Task: estimate the r2SCAN molecular dynamics result for the recoil ejection of Br from the surface of Br-modified Si(100) (5.1 Br atoms/nm² added to the clean p(2×2) buckled-dimer surface) (kick along the outward normal to the Br atom, which has 1 Br-Si bond to the surface and is outermost, 1.18 nm² cell at 0 K, one trajectory after a recoil of 4.966 eV).
Answer: surface-normal KE of Br (t = 16.03 fs) 4.09 eV, surface-normal KE of Br (t = 34.46 fs) 2.86 eV, surface-normal KE of Br (t = 52.82 fs) 1.94 eV, surface-normal KE of Br (t = 80.64 fs) 1.12 eV, surface-normal KE of Br (t = 112.44 fs) 0.79 eV and surface-normal KE of Br (t = 152.18 fs) 0.62 eV